Computed values

the AgCuZn₂ (112̄0) surface [R3̄m] (8.2 Å film) was studied in DFT (r2SCAN) (remark: doubtful: it includes the strain energy of another functional's geometry), where its γ_surf equals 1.1 J/m².
The (100) surface of CoNi4Al5 [C2/m] (11.7 Å film) was studied in DFT-PBEsol, where its γ_surf equals 2.2 J/m².
the BaRhGe₃ (100) surface [I4mm] (11.3 Å film) was studied in DFT (LDA) (remark: doubtful: it includes the strain energy of another functional's geometry), where its γ_surf equals 1.1 J/m².
The (110) face of NiGe₂ (nickel digermanide) [Fm3̄m] (10.0 Å film) was studied in DFT-PBEsol, where its γ_surf equals 1.0 J/m².
the La₂ScGe₂ (100) surface [P4/mbm] (14.9 Å film) was studied in BEEF-vdW (remark: doubtful: it includes the strain energy of another functional's geometry), where its γ_surf equals 1.2 J/m².
the Ta₅Rh (110) surface [P4/mmm] (9.2 Å film) was studied in hybrid DFT (HSE06) (remark: doubtful: it includes the strain energy of another functional's geometry), where its γ_surf equals 2.7 J/m².
Within DFT-PBEsol, the Cs₂PdI₂Cl₄ (100) surface [I4/mmm] (8.0 Å film) is found to have a γ_surf of 0.1 J/m².
Within mBEEF, the HfZrCoAs (001) surface [P2₁/m] (14.0 Å film) (remark: doubtful: it includes the strain energy of another functional's geometry) is found to have a γ_surf of 1.7 J/m².
the Ga₃Al₂P₂Sb₃ (112̄0) surface [R3m] (4.1 Å film) was studied in PET-OMat-S (machine-learned potential), where its γ_surf equals 0.4 J/m².
the La₄AgZn₂Al (101̄0) surface [R3̄m] (4.6 Å film) was studied in mBEEF (remark: doubtful: it includes the strain energy of another functional's geometry), where its γ_surf equals 0.8 J/m².
the ordered Mg₀.₅Hg₀.₅S (110) surface [Pmc2₁] (10.6 Å film) was studied in DFT-PBEsol, where its γ_surf equals 0.4 J/m².
the La₂AuCu (100) surface [Pmn2₁] (9.3 Å film) was studied in SevenNet-l3i5 (machine-learned potential), where its γ_surf equals 0.5 J/m².
the Pd₃Au₄ (010) surface [Immm] (9.8 Å film) was studied in HSEsol (remark: doubtful: it includes the strain energy of another functional's geometry), where its γ_surf equals 1.6 J/m².
Within hybrid DFT (HSE06), the V₂Ru₂Ga (110) surface [Cmcm] (5.9 Å film) (remark: doubtful: it includes the strain energy of another functional's geometry) is found to have a γ_surf of 2.9 J/m².
The (010) face of ZnWO₄ (zinc tungstate) [P2₁/c] (11.7 Å film) was studied in hybrid DFT (HSE06), where its γ_surf equals 0.1 J/m².
the LiBiF₄ (101) surface [I4₁/a] (14.3 Å film) was studied in SCAN+rVV10 (remark: doubtful: it includes the strain energy of another functional's geometry), where its γ_surf equals 0.7 J/m².